HSE06 predicts that BaSiP$_{2}$O$_{8}$ (C2/m) has a shortest Ba–X distance (X in the first shell) of 2.767 Å and a longest Ba bond length in the first coordination shell of 2.976 Å.

HSE06 gives Ba5SnS6 (C2/m) a shortest Ba–X distance (X in the first shell) of 3.142 Å and a longest Ba bond length in the first coordination shell of 3.259 Å.